{"compound": "CH3C(C)C(CH2)(CH3)O adsorbed on the Ru (0001) facet", "method": "rev-vdW-DF2", "closest C(ads)–Ru(surf) contact [Å]": 1.98, "closest O(ads)–Ru(surf) contact [Å]": 2.07, "largest C-C bond length inside the adsorbate [Å]": 1.55, "d_C–O of the adsorbed species [Å]": 1.50}